{"formula": "body-centered tetragonal ZnO", "xc": "rigid-ion Morse (force field)", "bulk modulus K [GPa]": 138, "experiment": "ZnO (P63mc): bulk modulus = 141.4 GPa"}
{"formula": "Ag2Li", "sg": "P-62m", "xc": "MACE-MPA-0 (machine-learned potential)", "bulk modulus K [GPa]": 51}
{"formula": "K2PtCl6-type HfRb2Cl6", "xc": "PET-OMat-S+D3(BJ) (machine-learned potential)", "bulk modulus K [GPa]": 14}
{"formula": "BaSrRu2O6", "sg": "Amm2", "xc": "SevenNet-0 (machine-learned potential)", "bulk modulus K [GPa]": 136}
{"formula": "Al9NiAgIr", "sg": "P4mm", "xc": "MACE-MPA-0 (machine-learned potential)", "bulk modulus K [GPa]": 116}
{"formula": "FeNi2", "sg": "I4/mmm", "xc": "SevenNet-l3i5 (machine-learned potential)", "bulk modulus K [GPa]": 222}
{"formula": "rock-salt PbTe", "sg": "Fm-3m", "xc": "vdW-DF-cx", "bulk modulus K [GPa]": 44, "experiment": "bulk modulus = 39.76 GPa (NaCl-type, 298 K, adiabatic)"}
{"formula": "InTiO3", "sg": "R3c", "xc": "MACE-MPA-0 (machine-learned potential)", "bulk modulus K [GPa]": 156}